Simulation summary

transition-state theory on r2SCAN+rVV10 (no better than guessing on published processes) predicts that the initial uptake of HfCl4 with no inhibitor on Ru(0001), with a full layer of H in fcc hollows versus amorphous SiO2 with 4.1 OH per nm² (precursor at 10 Pa) (remark: this method missed its lab check on sticking probabilities; first steps on ideal surfaces, not a film's selectivity; one patch of a glass that a learned potential made; the limits are for a further step that takes 1 s or no time; the slab has a lower form; this approach missed its lab check on selectivity) has a lower limit of log10 of the uptake rate on H-covered Ru over that on SiO2 (150 °C) of -15.2, a lower limit of log10 of the uptake rate on H-covered Ru over that on SiO2 (250 °C) of -15.6, a lower limit of log10 of the uptake rate on H-covered Ru over that on SiO2 (350 °C) of -15.7, a upper limit of log10 of the uptake rate on H-covered Ru over that on SiO2 (150 °C) of -11.0, a upper limit of log10 of the uptake rate on H-covered Ru over that on SiO2 (250 °C) of -9.7 and a upper limit of log10 of the uptake rate on H-covered Ru over that on SiO2 (350 °C) of -8.8.